Computed values

carbon disulfide (CS2) (C2/c, monoclinic) | r2SCAN+D3(BJ) | lowest Γ-point phonon frequency excluding acoustic modes (imaginary reported as negative) 57.08 1/cm
zinc-blende SiGe (F-43m, cubic), +2.25% uniaxial strain along [110], other dimensions held | WC | lowest Γ-point phonon frequency excluding acoustic modes (imaginary reported as negative) 395.4 1/cm
ScAs3Se4Te2 (Cm, monoclinic), on the lattice of ScSb3Se4Te2 | rVV10 | lowest Γ-point phonon frequency excluding acoustic modes (imaginary reported as negative) -56.14 1/cm
IrNiCu (I4mm, tetragonal), on the lattice of CoNiCu | PBEsol | lowest Γ-point phonon frequency excluding acoustic modes (imaginary reported as negative) 166.6 1/cm
RuPt (P4/mmm), +5.4% shear strain between [100] and [001] | r2SCAN | lowest Γ-point phonon frequency excluding acoustic modes (imaginary reported as negative) 134.6 1/cm
CaCdSi2N4 (I-4, tetragonal), on the lattice of CaZnSi2N4 | r2SCAN | lowest Γ-point phonon frequency excluding acoustic modes (imaginary reported as negative) 156.3 1/cm | one-third of the trace of the high-frequency dielectric tensor 4.954 | long-wavelength refractive index n∞ averaged over polarisation directions 2.226
magnesium hafnate (MgHfO3) (R32, rhombohedral) | PBEsol | lowest Γ-point phonon frequency excluding acoustic modes (imaginary reported as negative) 158.6 1/cm | one-third of the trace of the high-frequency dielectric tensor 4.019 | average lattice thermal conductivity at 300 K 10.52 W/(m K) | in-plane (⊥ c) lattice thermal conductivity at 300 K 9.461 W/(m K) | lattice contribution to the c-axis thermal conductivity at 300 K 12.64 W/(m K) | Tr(κL)/3 at 300 K with zero isotopic mass variance 10.58 W/(m K)
Zr5Ru3 (P4/mmm) | PBEsol | lowest Γ-point phonon frequency excluding acoustic modes (imaginary reported as negative) 63.09 1/cm
Ruddlesden–Popper antiperovskite Li7O2Br3 | r2SCAN | lowest Γ-point phonon frequency excluding acoustic modes (imaginary reported as negative) 76.12 1/cm | one-third of the trace of the high-frequency dielectric tensor 3.273 | long-wavelength refractive index n∞ averaged over polarisation directions 1.809 | linear birefringence (e-ray index minus o-ray index) 0.000
indium oxyfluoride (InOF) (P21/c, monoclinic), on the lattice of ScOF | PBEsol | lowest Γ-point phonon frequency excluding acoustic modes (imaginary reported as negative) 88.23 1/cm
Ti3AuN (Pm-3m), +3% biaxial strain in the (001) plane | HISS (remark: doubtful: the cells may be in different spin or electronic states, so their differences needn't come from the stated change) | lowest Γ-point phonon frequency excluding acoustic modes (imaginary reported as negative) 128.6 1/cm
CdZnSeTe (P3m1, trigonal) | r2SCAN | lowest Γ-point phonon frequency excluding acoustic modes (imaginary reported as negative) 24.24 1/cm